Computed values

When CSe2 in P42/mnm (P = 3 GPa) is calculated with HSE06+D3, the a-axis lattice constant is 5.095 Å, the unit-cell parameter c is 5.725 Å, the ρ is 3.798 g/cc, the mean nearest-neighbour distance is 1.680 Å, the shortest center-to-vertex distance in the C coordination polyhedron is 1.680 Å and the first-shell C bond distance (max.) is 1.680 Å.
When ordered BiSI0.5Cl0.5 in P3m1 is calculated with r²SCAN+D3(BJ), the hole effective mass (harmonic mean over directions) is 2.285 m_0.
We ran TASK on β-GaSe in P63/mmc (-1% [0001] uniaxial strain) and found that its photon energy at which the absorption coefficient reaches 10 μm⁻¹ is 3.847 eV, its spectral reflectance at 589 nm is 20.09 %, its index of refraction at 589 nm is 2.624, its optical constant k at λ = 589 nm is 0.000, its index of refraction at 193 nm is 1.835 and its optical constant k at λ = 193 nm is 1.885. When unstrained GaSe (phase not stated) is measured, the refractive index is 3 (at 514 nm, coarsely rounded value).
We ran r²SCAN on InAlPSb in P21/m and found that its E_f is -0.15 eV/atom.
When ZrSeTe in P21/m is calculated with r²SCAN+D3(BJ), the mean atomic volume is 28.7 Å^3/atom.
When CuCoSnSe4 in Imma (+3% equibiaxial strain in (001), other strain components zero) is calculated with r²SCAN, the E(ε) − E(0) is 18.64 meV per atom and the average in-plane stress (tensile positive) is 4.405 GPa.
When Hf3Te2Se in C2/m is calculated with BEEF-vdW, the mean atomic volume is 25.0 Å^3/atom.
When Hf6CoGa2 in P-62m (at 8 GPa) is calculated with GGA-PBEsol, the mean atomic volume is 17.7 Å^3/atom.
We ran SevenNet-0 (machine-learned potential) on Ti3Ni5Al2 in P4/mmm and found that its mean atomic volume is 12.9 Å^3/atom.
When Ge6SSeTe4 in P-3m1 is calculated with revTPSS, the E_f is -0.13 eV/atom.
We ran GGA-PBEsol on TaNbPt in P4/nmm and found that its DOS near EF (about ±0.2 eV) is 0.768 states/eV per atom, its Hill shear modulus is 75.25 GPa, its isotropic Young's modulus in the Voigt–Reuss–Hill (VRH) scheme is 203.3 GPa, its C11 is 302.7 GPa, its C12 is 197.1 GPa and its C13 is 174.1 GPa.
We ran TM on WTiMo2O8 in Cm and found that its DOS near EF (about ±0.4 eV) is 0.361 states/eV per atom.
When Na2FeBr4 in Cmmm (parallel magnetic moments) is calculated with BLYP, the DOS near EF (about ±0.4 eV) is 0.450 states/eV per atom, the degree of spin polarisation around EF is -99.97 % and the largest single-site spin moment (m_max) is 3.459 μ_B.
We ran SevenNet-l3i5 (machine-learned potential) on Rb2CaSe2O8 in R-3m (remark: without LO-TO splitting) and found that its top zone-centre optical mode is 890 1/cm.
When HfNiSi2 in Pmn21 is calculated with SCAN (remark: doubtful: it includes the strain energy of another functional's geometry), the E_f is -0.56 eV/atom.
When ordered Ba0.5Sr0.5LaNO in R3m (ordering with R3m symmetry, 10% of pairs unlike) is calculated with r²SCAN, the configurational energy relative to the ordered R3m structure containing 40% unlike pairs is 47.14 meV per atom.
We ran r²SCAN on SrBa2Te3 in P-3m1 and found that its E_f is -2.09 eV/atom.
When Zn2SiO4-V in Imma (-1.5% biaxial strain in the (001) plane) is calculated with GGA-PBEsol, the calculated band-gap energy is 2.23 eV. Measurements on unstrained Zn2SiO4 (willemite, R-3) find a band gap of 5.4 eV.
We ran HSE on MgCdZn4O6 in P3 (+3% (0001) biaxial strain) and found that its calculated band-gap energy is 2.55 eV.
We ran PBEsol+DMFT on Ru2Co3PtAl2 in Pmmm and found that its calculated band-gap energy is 0.00 eV.
When Ti5W3CN3 in Imm2 (P = 4 GPa) is calculated with SevenNet-l3i5 (machine-learned potential), the mean atomic volume is 12.2 Å^3/atom.
When Co2Ag2Rh3 in Cm is calculated with PBEsol+DMFT, the calculated band-gap energy is 0.00 eV.
When ordered W0.5Mo0.5S0.5Se1.5 in Pm (uniaxial [010] strain of +1.6%, laterally clamped) is calculated with r²SCAN+D3(BJ), the mean nearest-neighbour distance is 2.467 Å, the shortest center-to-vertex distance in the Mo coordination polyhedron is 2.409 Å and the first-shell Mo bond distance (max.) is 2.538 Å.
We ran HSE on HfMoSeTe3 in P-6m2 (remark: doubtful: it includes the strain energy of another functional's geometry) and found that its E_f is -0.67 eV/atom.
We ran HSE on Cu2CdGeTe4 in I-4 (-3% biaxial strain in the (001) plane) and found that its calculated minimum vertical band gap is 0.486 eV.
When ordered LuTa0.5Nb0.5O4 in P2 is calculated with GGA-PBEsol, the Lu-site bond length averaged over the 8 nearest neighbours is 2.317 Å.
We ran r²SCAN on TiMo2AlC2 MAX phase and found that its E_f is -0.56 eV/atom.
We ran GGA-PBEsol on tetragonal Mo2B in I4/mcm (-3% (100) biaxial strain) (remark: doubtful: the k-mesh, or the interpolation on it, may be too coarse) and found that its DOS near EF (about ±0.2 eV) is 0.683 states/eV per atom.
When CaIrGaSn in Cmc21 (P = 0.5 GPa) is calculated with rev-vdW-DF2, the DOS near EF (about ±0.2 eV) is 0.474 states/eV per atom.
When Lu3Rh2Pt in P4/mmm is calculated with r²SCAN, the mean atomic volume is 18.9 Å^3/atom.
When Be3CdHg3S7 in R3m (uniaxial [0001] strain of +1%, laterally clamped) is calculated with SevenNet-0 (machine-learned potential), the E(ε) − E(0) is 0.827 meV per atom and the stress along the uniaxial loading direction (positive for tension) is 1.246 GPa.
We ran PET-OMAD-S+D3(BJ) (machine-learned potential) on CuCd2InSe4 in I-42m and found that its bulk modulus B is 61 GPa.